Calculated properties

formula & symmetry & method & result & experiment \\
\hline
YLuO3 & No. 5 & r2SCAN & largest Pockels coefficient 0.23 pm/V; largest n3r 1.74 pm/V; largest n3r over the permittivity along the field 0.14 pm/V & - \\
ZrBi2CaO6 & No. 146 & r2SCAN & largest Pockels coefficient 19.0 pm/V; largest n3r 216 pm/V; largest n3r over the permittivity along the field 7.56 pm/V & - \\
La3SiO2N3 & No. 42 & r2SCAN & largest Pockels coefficient 5.46 pm/V; largest n3r 86.2 pm/V; largest n3r over the permittivity along the field 2.12 pm/V & - \\
WTaAgO6 & No. 146 & r2SCAN & largest Pockels coefficient 56.3 pm/V; largest n3r 762 pm/V; largest n3r over the permittivity along the field 15.0 pm/V & - \\
Ag2GaAlS4 & I-4 & r2SCAN & largest Pockels coefficient 2.81 pm/V; largest n3r 38.4 pm/V; largest n3r over the permittivity along the field 4.63 pm/V & - \\
orthorhombic BeSiN2 & Pna21 & r2SCAN & largest Pockels coefficient 1.17 pm/V; largest n3r 10.7 pm/V; largest n3r over the permittivity along the field 1.18 pm/V & - \\
SmCsSiS4 & No. 19 & r2SCAN and r2SCAN+rVV10 & largest Pockels coefficient 0.67 pm/V; largest n3r 5.88 pm/V; largest n3r over the permittivity along the field 0.62 pm/V & - \\
Zn3CaO4 & No. 8 & r2SCAN & largest Pockels coefficient 1.88 pm/V; largest n3r 14.9 pm/V; largest n3r over the permittivity along the field 1.62 pm/V & - \\
MgCdTe2 & Pmc21 & r2SCAN and r2SCAN+rVV10 & largest Pockels coefficient 3.83 pm/V; largest n3r 56.7 pm/V; largest n3r over the permittivity along the field 6.43 pm/V & - \\
sillenite-type bismuth silicon oxide & - & r2SCAN & largest Pockels coefficient 2.55 pm/V; largest n3r 30.5 pm/V; largest n3r over the permittivity along the field 0.59 pm/V; refractive index 2.288 & refractive index 2.55 (at 650 nm) \\
GaAl3N4 & Cm & r2SCAN & largest Pockels coefficient 1.80 pm/V; largest n3r 17.7 pm/V; largest n3r over the permittivity along the field 1.89 pm/V & - \\
cesium tetraiodomercurate & No. 11 & r2SCAN+rVV10 & largest Pockels coefficient 0.00 pm/V; largest n3r 0.00 pm/V; largest n3r over the permittivity along the field 0.00 pm/V & - \\
Mg2PO4Cl & No. 33 & r2SCAN & largest Pockels coefficient 0.66 pm/V; largest n3r 2.85 pm/V; largest n3r over the permittivity along the field 0.40 pm/V & - \\
NbTaMgBa3O9 & No. 156 & r2SCAN & largest Pockels coefficient 2.84 pm/V; largest n3r 25.9 pm/V; largest n3r over the permittivity along the field 0.77 pm/V & - \\
SnCuY3S7 & No. 173 & r2SCAN & largest Pockels coefficient 1.11 pm/V; largest n3r 20.7 pm/V; largest n3r over the permittivity along the field 1.40 pm/V & - \\
LaIn(AsO4)2 & I-4 & r2SCAN & largest Pockels coefficient 1.74 pm/V; largest n3r 14.3 pm/V; largest n3r over the permittivity along the field 0.86 pm/V & - \\